Formula & Case & Theory & Remark & Lowest charge at which the defect is stable [e] \\
\hline
cubic diamond (C) & aluminum–carbon complex (Al_C–C_i) & HSE & the host may rearrange around Al_C–C_i(-3); shallow levels aren't counted & -3 \\